Computed values

wurtzite AlN (space group P63mc) by HSE06 (remark: of the electrons alone, at long wavelengths) → refractive index 2.04, birefringence 0.0436; vs experiment: refractive index = 2.2 (wurtzite, 300 K)